First-principles data

We ran r2SCAN+rVV10 on an I atom (bonded to Hf of the surface; accepting an H bond from O) of reacted HI (split into I (on Hf) and H (on O)) on HfO2(-111) (monoclinic, clean surface) (0.76 nm⁻² coverage) (remark: other products may be lower) and found that its bond length between adsorbate I and surface Hf is 2.96 Å, its acceptor···H separation in the H bond accepted from O–H is 2.92 Å and its vertical offset Δz from the highest non-H atom of the pre-adsorption surface is 1.4 Å.